clean Ru(0001) surface, O atom (in CHO2; bonded to C, and to Ru of the surface) of reacted HCOOH (split into CHO2 (on Ru) and H (on Ru)), 0.99 nm⁻² coverage; r2SCAN+rVV10 (remark: other products may be lower); bond distance R(O–C): 1.26 Å; bond length between adsorbate O and surface Ru: 2.16 Å; z coordinate relative to the highest non-hydrogen atom of the slab without adsorbate: 2.1 Å
bare AlN (10-10) substrate, O atom (bonded to C) of intact adsorbed CO, 1.08 nm⁻² coverage; r2SCAN+rVV10; bond distance R(O–C): 1.13 Å; z coordinate relative to the highest non-hydrogen atom of the slab without adsorbate: 2.7 Å
bare RuAl (110) substrate, O atom (in C5MoO5; bonded to C, and to Ru of the surface; one of 2 alike) of reacted Mo(CO)6 (split into C5MoO5 (on Al and Ru) and CO (on Al and Ru)), 1.00 nm⁻² coverage; r2SCAN+rVV10 (remark: other products may be lower); bond distance R(O–C): 1.24 Å; bond length between adsorbate O and surface Ru: 2.14 Å; z coordinate relative to the highest non-hydrogen atom of the slab without adsorbate: 2.1 Å
4H-carborundum in P6<sub>3</sub>mc, #186, (O<sub>i</sub>–Be<sub>Si</sub>) defect complex, 4H host, defect with charge -2 and Cs point-group symmetry; PBEsol at r2SCAN's lattice; O-C bond distance at the defect site: 1.417 Å; Be-O bond distance at the defect site: 1.538 Å